First-principles data

Formula & Space group & Theory & Result \\
\hline
LuIrF6 & R-3 & r2SCAN+rVV10 & net magnetic moment 0.0 μB per atom \\
LiZn2AlSe4 & I-42m & r2SCAN+rVV10 & net magnetic moment 0.0 μB per atom \\
HgTeI & P21/c & r2SCAN+rVV10 & density 7.05 g/cm³; energy above competing phases 98 meV/atom; cohesive energy 1.72 eV/atom \\
Te4Se5 & P3m1 & hybrid DFT (HSE06) & theoretical least direct gap 0.33 eV \\